DFT results

Within r2SCAN, BaVN2 (Cmce) is found to have a D_calc of 5.43 g/cm³, an E_hull (compound itself excluded from the hull) of 25 meV/atom and an atomization energy per atom of 5.35 eV/atom.
Within r2SCAN, hafnium zirconium nitride (HfZr3N2) (P-3m1) is found to have a shear modulus μ of 80 GPa and a Young's modulus of 206 GPa.
sodium iridium germanide (Na3Ir4Ge4) (I-43m) was studied in r2SCAN, where its formation energy equals -0.37 eV/atom.
Within r2SCAN, BaTa2O6 (Pbam) (remark: no self-trapped carrier was found) is found to have a stabilization energy due to electron self-trapping of 0.00 eV.
Within r2SCAN, scandium titanium platinum boride (Sc8Ti9PtB36) (R-3m) is found to have a V/N of 9.2 Å³ per atom.
Within the study of doping limits (r²SCAN, against HSE06's band edges), scheelite-type VSmO4 is found to have an n-type doping limit below the conduction band minimum of -0.30 eV and a Fermi-level limit for hole doping, measured upward from the top of the valence band of 1.28 eV.
LaGeSbO6 (P312) was studied in r2SCAN, where its V/N equals 13.3 Å³ per atom.
Within the study of doping limits (r²SCAN+rVV10, against HSE06's band edges), Al2SbP (I-42d) is found to have an n-type doping limit below the conduction band minimum of -0.56 eV, a Fermi-level limit for hole doping, measured upward from the top of the valence band of -0.31 eV and a higher of the two doping limits, each measured into the gap from its band edge of -0.31 eV.